Calculated properties

- Ra2CeRuO6 [Fm-3m], (111) surface, on: cation: DFT (r2SCAN) adsorption energy of OH at a cation site -1.52 eV